With LC-ωPBE-D3(BJ)/SMD//B3LYP-D4 with no outer waters, we obtain for the aqueous conversion of [Sn(C2HO4)(H2O)3]⁺ (roughly square pyramidal, singlet, ligand bound by 2 carboxyl O, protonated at carboxyl O) to [Sn(C2HO4)(H2O)4]⁺ (pentagonal pyramidal, singlet, ligand bound by 2 carboxyl O, protonated at carboxyl O) (balanced by liquid water; ligand, in any protonation state: oxalate) (remark: not checked against measurements) a standard Gibbs free energy change at 25 °C of 10.1 kJ mol⁻¹.
Calculations on the aqueous conversion of [Y(C10H12N2O8)(H2O)2]⁻ (dodecahedral, singlet, ligand bound by 2 amine N and 4 carboxyl O) to [Y(C10H12N2O8)(H2O)]⁻ (pentagonal bipyramidal, singlet, ligand bound by 2 amine N and 4 carboxyl O) (balanced by liquid water; ligand, in any protonation state: ethylenediaminetetraacetate) with ωB97M-V/SMD//B3LYP-D4 with no outer waters (remark: not checked against measurements) yield a standard Gibbs free energy change at 25 °C of 12.0 kJ mol⁻¹.